| crystal | symmetry | system | functional | remark | result |
|---|---|---|---|---|---|
| Zr-O bond breaking by F⁻(aq) in ZrO₂ modeled as a Zr(OH)₃-OZr(OH)₃ cluster | - | 3 further explicit waters, etchant at 1 mol/L, a path on which the metal first binds the new group | LC-ωPBE-D3(BJ)/SMD//B3LYP-D4 | this method missed its lab check; includes the metal's uptake of water; the metal may hold too few waters; forms with a further bridge, which can be much lower, were left out | reactant-complex free energy at 25 °C, referenced to the free reactants -24.6 kJ mol⁻¹; G_rel of the 1st TS (forming Zr–F bond, 25 °C, zero at separated reactants) 4.7 kJ mol⁻¹; ΔG(separated reactants → intermediate) at 25 °C, with the bond still intact and a new ligand other than water on the metal -72.8 kJ mol⁻¹; Gibbs free energy change ΔG on going from the separated reactants to the second TS (Zr–O scission) at 25 °C -22.2 kJ mol⁻¹; Gibbs free energy of the product complex relative to the separated reactants at 25 °C -50.6 kJ mol⁻¹ |
| wurtzite gallium nitride | - | As_N | DD-RSH-CAM | - | lower end of the stable charge-state range 0.00 e |
| amorphous HfO₂ film surface with an areal OH density of 6.7/nm² | - | reaction Hf(NEtMe)4 → HfC12H32N4(H)* (in which the surface's O-H bond parts, with what it took from the surface in brackets; Hf(NEtMe)4 = tetrakis(ethylmethylamido)hafnium) at a full inhibitor layer of acetic acid (bound by AcOH + OH* → C2H3O2* + H2O; 6.7 per nm²), less one molecule per cell,, 1.19 nm² cell, gas at 10 Pa | transition-state theory on r²SCAN+rVV10 | not checked against measurements; one patch of a glass that a learned potential made; with estimated vibrations | log10 kr (reverse reaction, kr in s⁻¹) at 250 °C -1.1 |
| Pt(111) with 5.6 Cl/nm² on the terrace | - | etch step *PtCl + *Cl → PtCl2(g) (the Pt is an adatom, and takes Cl from the terrace), 1.07 nm² cell | r²SCAN+rVV10 | not checked against measurements; its electronic state is in doubt | reaction energy to the adsorbed products, before desorption -0.13 eV; reaction energy to the adsorbed product in its most stable configuration found -0.48 eV |
| O vacancy near the interface of SiO₂ on Si₀.₅Ge₀.₅(001) strained to Si | - | 0.9 Å into the Si0.5Ge0.5 from interface 1, total charge +1, reaction: Si-H-Si → Si-Si + H on a nearby anion | HSE06 + transition-state theory with a kT/h prefactor | one path at one site in one model; not checked against measurements | common logarithm of the forward rate coefficient in s⁻¹, with zero-point correction, at 125 °C -9.1; common logarithm of the forward rate coefficient in s⁻¹, with zero-point correction, at 400 °C 0.1; log10 of the reverse-reaction rate per second with zero-point vibrational energy correction, 125 °C 2.5; log10 of the reverse-reaction rate per second with zero-point vibrational energy correction, 400 °C 7.0 |
| 4H-silicon carbide | P6₃mc | vacancy-assisted diffusion of substitutional O on C sites, path: the lowest for long-range travel within one plane, charge +2 | DFT (r2SCAN) | a rival form or path lies close; not checked against measurements | migration volume ΔVm = ∂Em/∂P 2.2 Å³; ∂Em/∂ε_biax in the (001) plane, tensile strain positive 238 meV/%; lowest (signed) strain coefficient of the migration energy among orientations, under uniaxial tension along [100] 1 meV/%; maximum strain derivative of the migration barrier over orientations, uniaxial stress along [100] (tensile strain positive) 234 meV/% |
| gas-phase dissociative ionization e⁻ + AsH2(NHtBu) → AsH(NHtBu) + H⁺ + 2 e⁻ | - | - | CCSD(T)//ωB97X-D3(BJ) | not checked against measurements | 0 K thermochemical threshold energy 16.47 eV |
| reactant complex of the gas-phase reaction Hf(N(CH3)2)4 + Si(OH)(NH2)3 → Hf(OSi(NH2)3)(N(CH3)2)3 + HN(CH3)2 | - | singlet; second reactant: a molecular model of a silanol on nitride; surface modeled: silicon nitride | PW6B95-D3(BJ)//ωB97X-D3(BJ) | not checked against measurements | ΔH(298 K) relative to separated reactants -60.4 kJ mol⁻¹ |
| amorphous Ta₂O₅ film surface with an areal OH density of 4.7/nm² | - | tetrakis(dimethylamido)hafnium adsorbed on a full inhibitor layer of aniline (bound by aniline + OH* → C6H6N* + H2O; 3.9 per nm²), 1.27 nm² cell | transition-state theory on rev-vdW-DF2//r²SCAN+rVV10 | not checked against measurements; one patch of a glass that a learned potential made; the slab has a lower form; with estimated vibrations | log10 of the molecular desorption rate constant in s⁻¹ at 150 °C 12.5 |
| Ge(100)-(2×1), with one H on each dimer atom | - | reaction Ge-H* + InMe3 → Ge-InMe2* + CH4 (ligand exchange on a hydrogen-ended surface), 1.28 nm² cell | HSE06-D3(BJ)//r²SCAN+rVV10 | not checked against measurements | transition-state energy relative to the adsorbed state 0.89 eV; transition-state energy relative to the separated reactants 0.21 eV; barrier for the back reaction of the adsorbed products 2.00 eV; overall energy barrier including desorption (largest rise from any state to a later one) 0.89 eV |
| B1-phase GaN with Mg occupying 4.17% and Hf occupying 4.17% of cation sites | - | stress-free, one quasi-random Ga44Mg2Hf2N48 cell | r²SCAN+rVV10 | the same calculation in HSE06 missed its lab check | computed bandgap (counting any defect levels) 1.3 eV |
| reaction AlH(N(CH3)3)* → Al(N(CH3)3)* + H* on Al-terminated θ-CuAl2(001) | - | - | rev-vdW-DF2 | the surface itself rearranges | Al-H separation at the saddle point for the dissociating bond 2.49 Å; transition-state imaginary-mode wavenumber with immobile slab atoms, sign dropped 71 cm^-1; zero-point energy correction to the forward activation energy -0.03 eV |
| a bilayer of WSSe (S-W-Se from the bottom) in AbA CaC stacking | - | sites lettered from the bottom, anions in capitals | HSE06 on r²SCAN+rVV10 geometries | not checked against measurements | VB edge position at Γ relative to E_vac on the upper side -4.651 eV; projected weight of the highest-energy valence band state on layer 1 from the bottom 85 %; projected weight of the highest-energy valence band state on layer 2 from the bottom 15 %; conduction band edge at K with respect to the vacuum level above the slab -3.260 eV; layer-resolved CBM weight (layer 1, numbered bottom to top) 0.00 %; layer-resolved CBM weight (layer 2, numbered bottom to top) 100 % |
| Si₃N₄ film on the Si(111) substrate | - | Si atom (bonded to 4 N at 1.65 to 1.88 Å; 1.6 Å from the defect's centre; 1.5 Å into the amorphous Si3N4 from the interface) at an N dangling bond (backed by two Si) (charge -1; 0.8 Å into the amorphous Si3N4 from the interface) in a stack | r²SCAN ΔSCF on HSE06 geometries | atoms' shifts narrowly missed their lab check; one small model of the interface; the frozen core made Si's shifts 12% too large in test molecules; includes this model's interface dipole | ΔEB(Si 2p) referenced to the mean EB inside the Si without the defect 1.75 eV |
| amorphous InGaZnO4 (cooled at 270 K/ps) | - | O atom (of a hydroxyl; neighbours Zn at 1.86 Å (which has 3 O), Zn at 1.96 Å (5 O); H at 0.983 Å; 0.98 Å from the defect) at interstitial H (charge +1; as a hydroxyl; nearest metals Zn at 2.3 Å, Zn at 2.4 Å, Ga at 2.5 Å, Ga at 2.8 Å and In at 3.2 Å) | r²SCAN ΔSCF | a learned potential made the glass; without the cell's charged background, about 0.2 eV higher per unit of positive charge | XPS chemical shift ΔEb of the O 1s level relative to its mean in the defect-free film 1.21 eV |
| interstitial O near the interface of amorphous SiO2 on amorphous InGaZnO4 | - | 1.6 Å into the amorphous SiO2 from interface 2, bonded to 2 O at charge +2, bonded to 2 Si at charge -2 | HISS | one site in one model; not converged with the cell's size; its depth differs with its charge; the same calculation in HSE06 missed its lab check | disproportionation energy U_eff for 2 D^q → D^(q+1) + D^(q−1), q = +1 0.45 eV |
| isolated neutral Ca–Ta atom pair | - | lowest electronic state found, head-on collision, by centre-of-mass energy | scalar-relativistic MP2 | not checked against measurements | distance of closest approach at 300 eV 0.838 Å; distance of closest approach at 1000 eV 0.608 Å; distance of closest approach at 3000 eV 0.433 Å |
| the aqueous cleavage of the Si-C bond of SiF3-CH3 (a cluster model of a low-k organosilicate) by water | - | 2 further explicit waters, in pure water, associative path | ωB97M-V/C-PCM//B3LYP-D4 | this method missed its lab check; the change with temperature is unreliable | log₁₀(k_TST/s⁻¹) per bond (pure H₂O, 80 °C) -12.7; log₁₀(k_TST/s⁻¹) per bond (pure H₂O, 160 °C) -9.7 |
| a-Si₃N₄ with 4.3 NH₂/nm² and 4.3 NH/nm² | - | reaction RuO4 → RuO4* (in which the surface's Si-N bond parts) at a full inhibitor layer of HCOOH (bound by HCOOH + NH2* → CHO2* + NH3; 4.3 per nm²), less one molecule per cell,, 1.16 nm² cell | HSE06-D3(BJ)//r²SCAN+rVV10 | not checked against measurements; a higher saddle may lie on the way; from a constrained structure, not a true saddle; its edge-sharing tetrahedra may be unusually reactive; one patch of a glass that a learned potential made; the slab has a lower form | transition-state energy relative to the separated reactants 1.31 eV; ΔE‡ (from the adsorbed state) 1.93 eV; change in transition-state energy on inhibition, inhibited minus uninhibited, most favourable site on each surface 0.76 eV |
| model native oxide of Cu: Cu₂O(100), bridging OH coverage 5.6 per nm² | - | reaction [C2H5O]* + MoCl5 → Cl* + [C2H5O]MoCl4 at a full inhibitor layer of ethanol (bound by EtOH + OH* → C2H5O* + H2O; 5.6 per nm²), 1.43 nm² cell | HSE06-D3(BJ)//r²SCAN+rVV10 | not checked against measurements; other bonds change too | reaction energy from the separated reactants to the adsorbed products -1.34 eV; reaction energy from the separated reactants to the separated products -1.05 eV |
| tantalum (Ta) | Im3̄m | in tension along [210], other stresses relaxed | DFT-PBEsol | the same calculation in r2SCAN missed its lab check | ideal tensile strength σ_ideal at the first Cauchy stress maximum 17.8 GPa |
| polar orthorhombic (Pca21) HfO2 with Al on 12.5% of the cation sites and Nb on 12.5% of the cation sites | - | stress-free, one quasi-random Hf24Al4Nb4O64 cell, uniform polarization reversal with the polar and spacer layers swapping roles | DFT (LDA) | not checked against measurements | ΔEsw (switching barrier) 54.6 meV per formula unit; energy of the switched state relative to the initial state, with the dopant sites unchanged 10.3 meV per formula unit; spontaneous polarisation along c, taken as half the switched charge 47.5 μC cm⁻² |
| loss of one F atom from adsorbed SiF₃CH₃ to the Ir(111) surface, leaving SiF₂CH₃* and F* | - | - | optB88-vdW//rev-vdW-DF2 | the same calculation in rev-vdW-DF2 missed its lab check | activation barrier relative to the adsorbed reactant 1.13 eV; TS energy vs. gas-phase reactant 0.74 eV |
| non-crystalline In-Ga oxide of metal composition In:Ga = 3:1 | - | O atom (bonded to 2 In and 1 Ga; 3.05 Å from the defect) at an O vacancy holding two H (charge +2; as one H on metal and a hydroxyl; the missing O was bonded to 1 In and 2 Ga; nearest metals Ga at 1.7 Å, Ga at 2.2 Å, In at 2.4 Å, In at 3.2 Å and Ga at 3.4 Å) | HSE06 on r²SCAN geometries | such values missed their lab check; a learned potential made the glass; includes a lasting rearrangement of the glass | ¹⁷O quadrupolar coupling constant C_Q 4.81 MHz |
| loss of one H atom from adsorbed NH₃ to the Mo(110) surface, leaving NH₂* and H*, at a N(CH₃)₂ precoverage of 2.7 per nm² | - | 1.12 nm² cell | optB88-vdW//rev-vdW-DF2 | the same calculation in rev-vdW-DF2 missed its lab check on clean surfaces' barriers | activation barrier relative to the adsorbed reactant 0.62 eV; Ea,rev (from separately adsorbed products) 1.70 eV; coverage-induced shift of the transition-state energy from its clean-surface value, both relative to the gas phase 0.04 eV |
| rutile TiO2 with 1 Zr for Ti in 8 formula units | - | (110) film clamped to the lattice of IrO2, space group P1, the ideal rutile cell's axes a ≤ b | DFT (LDA) | not checked against measurements; for one orientation of the dopants; the cell is polar, so this may be a frozen ferroelectric's response; undoped rutile TiO2 comes out much too soft; includes local shifts around the defects | ionic polarization calculated from formal charges 20.4 μC cm⁻² |
| gas-phase reaction CH3CH(CH3)CHC(CH3)CH3 → CH3CHCHC(CH3)CH3 + CH3 | - | - | a collision-limit estimate on CCSD(T)//PBE0-D3(BJ) with Lindemann falloff | not checked against measurements | log10 of an upper bound on the rate constant in s⁻¹ at 300 °C, in 100 Pa of N₂ -8.3 |
| dissociative electron capture by gaseous TiCl₂I to give TiClI⁻ and atomic chlorine | - | - | B2GP-PLYP-D3(BJ)//ωB97X-D3(BJ) | not checked against measurements; a ground state's spin is unsure | 0 K thermochemical threshold energy 3.05 eV |
| aqueous cleavage of the Ge-Ge bond of GeH3-GeH3 (a cluster model of germanium) by HF2⁻ | - | 3 further explicit waters, etchant at 1 mol/L, direct path with no adduct | ωB97M-V/SMD//B3LYP-D4 | this method missed its lab check | electronic energy of the pre-reaction complex with respect to the separated reactants -19.0 kJ mol⁻¹; Eel(INT, bond broken, new group on the center) − Eel(separated reactants) 89.1 kJ mol⁻¹; electronic energy of TS2 (H transfer) relative to the separated reactants 98.4 kJ mol⁻¹; electronic energy of the product complex relative to the isolated reactants -22.2 kJ mol⁻¹ |
| uncovered (0001) face of ruthenium | - | C atom (in C6H5S; bonded to H and 2 C, and to Ru of the surface; C-C 1.43 to 1.44 Å, C-surface Ru 2.55 Å; one of 2 alike) of reacted PhSH (split into C6H5S (on Ru) and H (on Ru)), coverage 0.99 per nm² | RPBE ΔSCF on r²SCAN+rVV10 geometries | its lab check passed, but had no case like this; other products may be lower | binding energy of the C 1s photoemission line (zero at the Fermi level, calibrated using one measured line) 284.48 eV |
| O vacancy with added H near the amorphous Al₂O₃/amorphous InGaZnO₄ interface | - | 0.6 Å into the amorphous Al2O3 from interface 1 | hybrid DFT (HSE06) | one site in one model; the passivant doesn't stay bonded at the defect; its depth differs with its charge | net spin moment, q = +3 0.00 μ_B; minimum bond length at the H atom (H–O bond), charge state +3 0.971 Å; IAO atomic charge of H for the defect in charge state +3 0.40 e |
| wurtzite AlN with In on 8.33% of the cation sites | - | (0001) film at 0% biaxial strain, one quasi-random Al44In4N48 cell | r²SCAN+rVV10 | not checked against measurements | ε⊥^S (static, E ⊥ c) 8.07; c-axis static dielectric constant, strain-clamped 9.46 |